Simulation summary

formula & symmetry & case & theory & mean frequency-normalised phonon linewidth at 300 K from MLIP-based Boltzmann transport [%] \\
\hline
Pb$_8$NiSi$_6$O$_{21}$ & R$\bar{3}$c & temperature: 300 & Boltzmann equation in PET-OMat, on a structure that the potential relaxed and DFT didn't & 9.60 \\